DFT results

According to DFT (PBEsol), InScO2 in R-3m has a formation energy from the elements of -1.71 eV/atom.